{"formula": "glassy Ga2O3–SnO2 (63.9 mol% Ga2O3, 36.1 mol% SnO2)", "xc": "r²SCAN+rVV10", "remark": "a learned potential made the glass", "dens. [g/cm³]": 5.609, "E [GPa]": 123, "average cation coordination number": 4.87, "average bond length [angstrom]": 1.940, "ΔEf [eV per atom]": -1.93}
{"formula": "glassy HfO2–Al2O3 (97.4 mol% HfO2, 2.6 mol% Al2O3)", "xc": "r²SCAN", "remark": "a learned potential made the glass", "static dielectric constant": 17.6}
{"formula": "glassy Ta2O5–Al2O3 (52 mol% Ta2O5, 48 mol% Al2O3)", "xc": "r²SCAN+rVV10", "remark": "a learned potential made the glass", "dens. [g/cm³]": 6.095, "E [GPa]": 120, "average cation coordination number": 5.22, "average bond length [angstrom]": 1.906, "ΔEf [eV per atom]": -3.09}
{"formula": "glassy Ga28Ge31Te41 (at.%)", "xc": "r²SCAN+rVV10", "remark": "a learned potential made the glass", "dens. [g/cm³]": 5.410, "E [GPa]": 43.2, "average atomic coordination": 3.45, "average bond length [angstrom]": 2.616, "ΔEf [eV per atom]": -0.0964}